Calculated properties

Within r2SCAN+D4, a neutral S_Se center (site 2 of 5) in Ga5In3S3Se5 (space group P3m1, #156) (64-atom simulation cell, with respect to the elemental phases) is found to have a ΔE_f of -0.2 eV.
Within r2SCAN+SOC, a neutral Ti vacancy in TiMoAl6 (space group P4/mmm) (32-atom cell, from the pure elements) is found to have a ΔE_f of 3.1 eV.
Within GGA-PBEsol, a neutral Ni vacancy (site 2 of 8) in Ni31Si12 (space group P321) (43-atom cell, Si-rich) is found to have a ΔE_f of 0.6 eV.
A neutral V_Bi center in Bi3Ga3Zr10 (space group P-62m, #189) (32-atom simulation cell, with respect to the elemental phases) was studied in vdW-DF (remark: doubtful: it includes the strain energy of another functional's geometry), where its ΔE_f equals 1.8 eV.
A neutral Mo_Pd center in MoPd4 (space group I4/m, #87) (30-atom supercell, Mo-rich conditions) was studied in r2SCAN meta-GGA, where its ΔE_f equals 0.5 eV.
Within MACE-MPA-0 (machine-learned potential), a neutral V_Sr center in AuSbSr2 (space group P4/mmm, #123) (32-atom simulation cell, with respect to the elemental phases) is found to have a ΔE_f of 2.2 eV.
A neutral V_Sc center in MgPt2Sc2 (space group P4/mbm, #127) (30-atom simulation cell, with respect to the elemental phases) was studied in GGA-PBEsol, where its ΔE_f equals 3.3 eV.
A neutral V_O center (site 7 of 7) in Na2O7S2 (space group P-1, #2) (44-atom simulation cell, with respect to the elemental phases) was studied in SevenNet-l3i5 (machine-learned potential), where its ΔE_f equals 2.1 eV.
Within r2SCAN meta-GGA, a neutral La vacancy in LaYS2 (space group R-3m) (28-atom cell, from the pure elements) is found to have a ΔE_f of 1.8 eV.
A neutral H interstitial in YbCuPbSe3 (space group Cmcm) (36-atom cell, from the pure elements) was studied in GGA-PBEsol, where its ΔE_f equals 0.3 eV.
A neutral V_Ca center (12-fold site) in Ca4Ir (space group Pm-3m, #221) (40-atom supercell, Ca-rich conditions) was studied in PET-OMAD-S (machine-learned potential), where its ΔE_f equals 0.5 eV.
A neutral S vacancy (site 4 of 4) in W2VSnS8 (space group Imm2) (24-atom cell, from the pure elements) was studied in vdW-DF-cx (remark: doubtful: it includes the strain energy of another functional's geometry), where its ΔE_f equals -0.3 eV.
A neutral O_i center in Ge9Sn (space group Imm2, #44) (30-atom supercell, Ge-rich conditions) was studied in SevenNet-0 (machine-learned potential), where its ΔE_f equals -1.6 eV.
Within HSE06 hybrid DFT, a neutral O interstitial in Pd5Cu4 (space group I4/mmm) (27-atom cell, Cu-rich) (remark: doubtful: it includes the strain energy of another functional's geometry) is found to have a ΔE_f of 0.8 eV.
A neutral Ag_Pt center in Ag3Pd2Pt (space group P-3m1, #164) (36-atom simulation cell, with respect to the elemental phases) was studied in r2SCAN meta-GGA, where its ΔE_f equals -0.2 eV.
Within optB88-vdW, a neutral Ca vacancy in CaLaZn (space group I4mm) (27-atom cell, from the pure elements) (remark: doubtful: it includes the strain energy of another functional's geometry) is found to have a ΔE_f of 2.2 eV.
A neutral Ag_Al center (next to 2 Ag, 6 Al and 4 Cu) in Ag2Al2Cu (space group Imm2, #44) (35-atom simulation cell, with respect to the elemental phases) was studied in r2SCAN+SOC (remark: doubtful: it includes the strain energy of another functional's geometry), where its ΔE_f equals 0.4 eV.
Within HSE06 hybrid DFT, a neutral Ti_In center in InO2Ti4Zn (space group P-6m2, #187) (32-atom simulation cell, with respect to the elemental phases) (remark: doubtful: it includes the strain energy of another functional's geometry) is found to have a ΔE_f of -0.9 eV.
A neutral Ni_Al center (next to 6 Al, 2 Co, 2 Ir and 4 Ni) in Al6CoIrNi4 (space group I4mm, #107) (24-atom simulation cell, with respect to the elemental phases) was studied in r2SCAN+rVV10, where its ΔE_f equals 1.6 eV.
Within r2SCAN+D3(BJ), a neutral S_Se center (site 6 of 6) in Mo3S4Se6W2 (space group Cm, #8) (30-atom simulation cell, with respect to the elemental phases) is found to have a ΔE_f of -0.5 eV.
A neutral V_Pd center (site 5 of 5) in In3Pd12Sb (space group P4/mmm, #123) (32-atom simulation cell, with respect to the elemental phases) was studied in MACE-MPA-0 (machine-learned potential), where its ΔE_f equals 0.9 eV.
Within HSE06 hybrid DFT, a neutral V_Te center (site 2 of 2) in Pb3SSeTe (space group P3m1, #156) (36-atom simulation cell, with respect to the elemental phases) (remark: doubtful: it includes the strain energy of another functional's geometry) is found to have a ΔE_f of 2.1 eV.
Within HSE06+D3(BJ), a neutral F_i center in Te9V2 (space group C2/c, #15) (44-atom simulation cell, with respect to the elemental phases) (remark: doubtful: it includes the strain energy of another functional's geometry) is found to have a ΔE_f of -4.4 eV.
A neutral W vacancy (site 1 of 2) in W2MoVSe8 (space group Pmm2) (24-atom cell, from the pure elements) was studied in HSE06 hybrid DFT (remark: doubtful: it includes the strain energy of another functional's geometry), where its ΔE_f equals 5.7 eV.
Within WC, a neutral P vacancy (site 1 of 6) in In3Al5P6Sb2 (space group Cm) (48-atom cell, from the pure elements) (remark: doubtful: it includes the strain energy of another functional's geometry) is found to have a ΔE_f of 3.9 eV.
Within GGA-PBEsol, a neutral Ti vacancy (site 5 of 6) in Ti2CN (space group P3m1) (48-atom cell, from the pure elements) is found to have a ΔE_f of 6.0 eV.
Within r2SCAN meta-GGA, a neutral P_i center in Al4AsP3 (space group Amm2, #38) (32-atom simulation cell, with respect to the elemental phases) is found to have a ΔE_f of 3.7 eV.
A neutral Ga_i center in Ga5InSb6 (space group R3, #146) (24-atom simulation cell, with respect to the elemental phases) was studied in r2SCAN+SOC (remark: doubtful: it includes the strain energy of another functional's geometry), where its ΔE_f equals 1.8 eV.
A neutral V_Ag center (next to 4 Ag, 5 Hf and 1 Pd) in Ag3Hf2Pd (space group P4mm, #99) (24-atom simulation cell, with respect to the elemental phases) was studied in HSE06 hybrid DFT (remark: doubtful: it includes the strain energy of another functional's geometry), where its ΔE_f equals 1.4 eV.
A neutral V_Zn center (site 1 of 3) in CdHgTe5Zn3 (space group P1, #1) (30-atom simulation cell, with respect to the elemental phases) was studied in DFT-LDA (remark: doubtful: it includes the strain energy of another functional's geometry), where its ΔE_f equals 2.2 eV.
A neutral Pt_Sc center in CrPt9Sc2 (space group P4/mmm, #123) (24-atom simulation cell, with respect to the elemental phases) was studied in MACE-MPA-0 (machine-learned potential), where its ΔE_f equals 4.2 eV.
A neutral Ga_Al center (site 1 of 2) in Al2As5Ga6P3 (space group Pm, #6) (32-atom simulation cell, with respect to the elemental phases) was studied in HSE06 hybrid DFT (remark: doubtful: it includes the strain energy of another functional's geometry), where its ΔE_f equals 0.3 eV.